Simulation summary

Compound	Space group	Functional	Remark	Result
La2Co4Ge3Sb	No. 99	r2SCAN	-	nearest-neighbour Co–Ge distance 2.35 angstrom; nearest-neighbour Co–Sb distance 2.50 angstrom; nearest-neighbour La–Co distance 3.23 angstrom
CaMnSi	No. 129	r²SCAN+rVV10	-	Pugh's ductility index (B/G) 1.30; longitudinal sound velocity 6.05 km/s; vt 3.73 km/s; average acoustic velocity 4.12 km/s; Debye temperature TD 448 K; amorphous limit of the lattice thermal conductivity 1.0 W m-1 K-1
DyCo3B2	No. 191	r2SCAN	-	mean Co spin magnetic moment including the spin polarization it induces 0.42 μB
CaAu6In	Amm2	r2SCAN	-	computed band gap 0.00 eV
MgInGaS4	No. 82	r²SCAN shifted to the HSE06 gap	-	long-wavelength index of refraction 2.24; ε_inf 5.00; refractive index at 589 nm 2.34; static electronic birefringence 0.009; birefringence value (Δn) at λ = 589 nm 0.010; Abbe no. 16
Pd4GeSi3	Pm	r2SCAN	-	imaginary part of the interband dielectric function at 3 eV 14; imaginary part of the interband dielectric function at 5 eV 9.1
C19H15NO3S	No. 2	r²SCAN+rVV10	-	magnitude of e²qQ/h at the S site 48.2 MHz; S NQR frequency ν_NQR (highest line) 25.5 MHz
Zr3Cu3O	Fd-3m	r2SCAN	-	electronic density of states at the Fermi level N(EF) 0.74 per eV per atom
Ca5Ag2Ge	No. 140	r2SCAN	-	plasma frequency 1.94 eV; root-mean-square Fermi velocity 3.19 ×10⁵ m/s; resistivity–mean free path product (ρλ) 45.5 ×10⁻¹⁶ Ω m²; lowest plasma frequency ωp 1.92 eV; max. plasma freq. 1.97 eV; ρλ along the most favorable axis 44.7 ×10⁻¹⁶ Ω m²
Zr8C3N4	No. 12	r2SCAN	-	real part ε1 of the complex permittivity for 633 nm light -2.4; ε″(633 nm) 16
Y4Ni3Pt	No. 6	r2SCAN	-	PDOS(EF) of yttrium 4d orbitals per eV per atom of Y 0.81; PDOS(EF) of nickel 3d orbitals per eV per atom of Ni 0.32; PDOS(EF) of platinum 5d orbitals per eV per atom of Pt 0.13
Ba2TaVS6	No. 12	r2SCAN	-	average volume of barium atoms by Bader partitioning 26.1 Å^3; average volume of tantalum atoms by Bader partitioning 11.7 Å^3; average volume of vanadium atoms by Bader partitioning 9.4 Å^3; average volume of sulfur atoms by Bader partitioning 26.3 Å^3
Sr2Pd2Sn	C2/c	r2SCAN	metallic, and in good metals electrons carry most of the heat	Pugh's ductility index (B/G) 2.52; longitudinal sound velocity 3.61 km/s; vt 1.84 km/s; average acoustic velocity 2.06 km/s; Debye temperature TD 208 K; amorphous limit of the lattice thermal conductivity 0.47 W m-1 K-1
CuCoMnTe3	No. 11	r²SCAN+rVV10	-	occupation n_5s per Te atom 1.9; normalized first moment of the occupied Te 5s projected density of states about EF -11.41 eV; occupation n_5p per Te atom 4.5; normalized first moment of the occupied Te 5p projected density of states about EF -3.03 eV
C16H14N2O4Zn	No. 2	r²SCAN+rVV10	-	m*_DOS (electrons) 12 m0; NC (300 K) 9.9e+20 per cm³; energy of the next conduction band above the lowest one 0.02 eV; effective mass of a hole (m*h) 8.7 m0; hole density-of-states effective mass 8.1 m0; effective density of states at the valence band edge at 300 K 5.8e+20 per cm³
Ac2NSBr	No. 12	r²SCAN+rVV10	-	EFG Vzz (N) 1.54 ×10²¹ V/m²; asymmetry parameter of the electric field gradient at N 0.34; magnitude of e²qQ/h at the N site 0.760 MHz; N NQR frequency ν_NQR (highest line) 0.635 MHz; EFG Vzz (S) 2.07 ×10²¹ V/m²; asymmetry parameter of the electric field gradient at S 0.29